Formula, System, Method, Remark, Photon energy at which the O K-edge absorption cross section first reaches 0.25 Mb [eV], Centre of gravity of the oxygen K-edge X-ray absorption spectrum over 528–548 eV [eV], O K-edge NEXAFS peak position (1st of 4) [eV], hν at the 2nd of 4 O K-edge absorption maxima [eV], Position of the 3rd of 4 oxygen K-edge X-ray absorption peaks [eV], O K-edge NEXAFS peak position (4th of 4) [eV]
low-density amorphous InGaZnO4 (5.53 g/cm³), "O atom (neighbours Ga at 1.91 Å (which has 5 O), Zn at 2.01 Å (4 O), Zn at 2.03 Å (4 O), Zn at 2.19 Å (5 O)), no defects, quench #5, broadening = 1 eV, energy calibrated to expt. ZnO peak", r2SCAN with a full core hole, such values missed their lab check; a learned potential made the glass, 532.16, 538.45, 534.5, 537.0, 540.5, 544.8